TASK on r2SCAN geometries run on 3C-SiC (F-43m) with Ti on 6.25% of the C sites (3.0×10²¹ cm⁻³), periodic array of neutral dopants, at the undoped r2SCAN lattice, site symmetry 3m, no spin-orbit coupling (remark: not checked against measurements; the valence band edge is ill-defined) finished: calculated centroid of the lowest in-gap impurity band above the VBM = 1.01 eV, calculated onset of the lowest impurity band in the gap relative to E_VBM = 0.85 eV, calculated upper edge of the lowest in-gap impurity band above the VBM = 1.24 eV, filling of the first impurity band in the gap = 100 %, Ti character of the lowest in-gap impurity band = 44 %, share on Ti's neighbours of the lowest impurity band in the gap = 24 %
TASK on r2SCAN geometries run on MgZnO2 (Pmc21) with Sn on 12.5% of the Mg sites (2.6×10²¹ cm⁻³), ordered alloy, periodic array of neutral dopants, at the undoped r2SCAN lattice, no spin-orbit coupling (remark: not checked against measurements; the host is distorted throughout the cell) finished: calculated centroid of the lowest in-gap impurity band above the VBM = 0.17 eV, calculated onset of the lowest impurity band in the gap relative to E_VBM = 0.08 eV, calculated upper edge of the lowest in-gap impurity band above the VBM = 0.26 eV, filling of the first impurity band in the gap = 100 %, Sn character of the lowest in-gap impurity band = 0.0 %, share on Sn's neighbours of the lowest impurity band in the gap = 22 %
TASK on r2SCAN geometries run on heavily iodine-doped In₂O₃ (Ia-3) with 4.17% oxygen-site substitution (1.9×10²¹ cm⁻³), periodic dopants in charge state q = 0, undoped lattice parameters from r2SCAN, w/o SOC (remark: not checked against measurements) finished: calculated centroid of the lowest in-gap impurity band above the VBM = 0.19 eV, calculated onset of the lowest impurity band in the gap relative to E_VBM = 0.11 eV, calculated upper edge of the lowest in-gap impurity band above the VBM = 0.28 eV, filling of the first impurity band in the gap = 100 %, I character of the lowest in-gap impurity band = 23 %, share on I's neighbours of the lowest impurity band in the gap = 5 %